According to ωB97M-V//ωB97X-D3(BJ), the gas-phase dissociation IrOF⁻ → IrF⁻ + O (remark: not checked against measurements) has a dissociation energy at 0 K of 6.38 eV.
According to ωB97M-V//ωB97X-D3(BJ), the unimolecular decomposition of the free TiClI cation to I + TiCl⁺ (remark: not checked against measurements) has a dissociation energy at 0 K of 2.35 eV.
At the ωB97M-V//ωB97X-D3(BJ) level, the gas-phase dissociation SiCl2(NMe3)⁺ → SiCl2⁺ + NMe3 (remark: not checked against measurements) shows a dissociation energy at 0 K of 3.36 eV.
At the ωB97M-V//ωB97X-D3(BJ) level, the gas-phase dissociation n-C6H14⁺ → nBu + C2H5⁺ (parent molecule: hexane) (remark: not checked against measurements) shows a dissociation energy at 0 K of 1.85 eV.
At the ωB97M-V//ωB97X-D3(BJ) level, the gas-phase dissociation HfClBr⁺ → HfBr⁺ + Cl (remark: not checked against measurements; spin-contaminated) shows a dissociation energy at 0 K of 4.61 eV.
At the ωB97M-V//ωB97X-D3(BJ) level, the unimolecular decomposition of the free RhFCl2 cation to Cl + RhFCl⁺ (remark: not checked against measurements; a ground state's spin is unsure) shows a dissociation energy at 0 K of 1.81 eV.
According to ωB97M-V//ωB97X-D3(BJ), the gas-phase fragmentation reaction [Cu(OH)2]⁺ → [OH]⁺ + Cu(OH) (remark: not checked against measurements; the double hybrid and the other functionals disagree) has a dissociation energy at 0 K of 5.66 eV.
At the ωB97M-V//ωB97X-D3(BJ) level, WCl3Br2⁻(g) → WCl3Br⁻(g) + Br(g) (remark: not checked against measurements; far from the other functionals) shows a dissociation energy at 0 K of 3.25 eV.
At the ωB97M-V//ωB97X-D3(BJ) level, the gas-phase fragmentation reaction [MnBr(CO)2]⁺ → [CO]⁺ + MnBr(CO) (remark: not checked against measurements) shows a dissociation energy at 0 K of 7.92 eV.
According to ωB97M-V//ωB97X-D3(BJ), the gas-phase dissociation SiMe2Cl⁻ → SiMe2⁻ + Cl (remark: not checked against measurements) has a dissociation energy at 0 K of 4.97 eV.
At the ωB97M-V//ωB97X-D3(BJ) level, the gas-phase dissociation MoO2(NEtMe)⁻ → MoO2⁻ + NEtMe (remark: not checked against measurements) shows a dissociation energy at 0 K of 3.37 eV.
According to ωB97M-V//ωB97X-D3(BJ), the gas-phase dissociation N2H4⁺ → NH2⁺ + NH2 (parent molecule: hydrazine) (remark: not checked against measurements) has a dissociation energy at 0 K of 6.03 eV.
According to ωB97M-V//ωB97X-D3(BJ), the gas-phase dissociation ReF6⁻ → ReF5 + F⁻ (remark: not checked against measurements) has a dissociation energy at 0 K of 4.98 eV.
At the ωB97M-V//ωB97X-D3(BJ) level, the gas-phase dissociation GaCl3(SMe2)⁺ (in loosely held pieces) → GaCl2(SMe2) + Cl⁺ (remark: not checked against measurements) shows a dissociation energy at 0 K of 8.06 eV.
According to ωB97M-V//ωB97X-D3(BJ), the gas-phase reaction GeHI2⁻ → GeI2 + H⁻ (remark: not checked against measurements) has a dissociation energy at 0 K of 3.98 eV.
According to ωB97M-V//ωB97X-D3(BJ), loss of OH from gas-phase Nb(OH)3⁺ to form Nb(OH)2⁺ (remark: not checked against measurements) has a dissociation energy at 0 K of 5.15 eV.